CoLaGe (P4/nmm), neutral interstitial Ge, 24-atom cell / DFT (PBEsol) / N(E) within ~0.4 eV of E<sub>F</sub> 0.811 states/eV per atom / electron spin polarization in an energy window around E<sub>F</sub> 0.35 % / total spin moment m<sub>s</sub> of the cell 2.678 μ_B / max. atomic spin moment m<sub>s</sub> 0.649 μ_B
ZrMnSrN<sub>3</sub> (P2<sub>1</sub>/m), (010) surface, 9.9 Å film / hybrid DFT (HSE06) / total magnetic moment per atom 0.39 μB/atom
MgYNiCu (F-43m), (110) surface, 9.2 Å film / HISS+SOC (remark: doubtful: the k-mesh, or the interpolation on it, may be too coarse) / N(E) within ~0.2 eV of E<sub>F</sub> 0.542 states/eV per atom
SnZrTe<sub>4</sub> (P2/m), freestanding sheet, 2 layers / rVV10 (remark: doubtful: the cells may differ in a second way, such as a distortion that only some of them made, so their differences needn't come from the stated change) / N(E) within ~0.2 eV of E<sub>F</sub> 0.413 states/eV per atom
HgCd<sub>4</sub>SeTe<sub>4</sub> (Cm), (010) surface, 4.5 Å film / hybrid DFT (HSE06) / surface energy per unit area 0.16 J m⁻²
Al<sub>2</sub>Ga<sub>4</sub>AsSb<sub>5</sub> (C2), (100) surface, 12.8 Å film / DFT (PBEsol) / VBM depth below vacuum 4.67 eV
Al<sub>3</sub>RhMg<sub>2</sub> (P6<sub>3</sub>/mmc), (10-10) surface, 13.6 Å film / vdW-DF-cx / computed band gap E<sub>g</sub> 0.00 eV
WV<sub>2</sub> (P-3m1) / hybrid DFT (HSE06) / computed band gap E<sub>g</sub> 0.00 eV